Crystal & Case & Functional & Remark & Harmonic wavenumber ν̃ [cm-1] & Harmonic vibrational frequency with silicon-30 substituted for silicon-28 at a site 1.59 Å from the defect's fluorine atom [cm-1] \\
\hline
α-quartz silica & Sn(Si)-F(O), charge +1, C1 symmetry, local vibrational mode: the only one, mainly a stretch of Si-F, in a phonon gap & r²SCAN & its lab check passed, but had no case like this; may lie within the host's longitudinal optical band & 904 & 891 \\